Computed values

| Compound | Space group | System | Method | Result |
|---|---|---|---|---|
| CsNaZn2AsP | No. 99 | superlattice, 1/1 stacking | DFT-r2SCAN | mean atomic volume 25.3 A^3/atom |
| Y10BC | No. 11 | superlattice, 2/2 stacking | DFT-r2SCAN | average distance from C to its 6 nearest neighbors 2.474 Å; average distance from B to its 6 nearest neighbors 2.583 Å |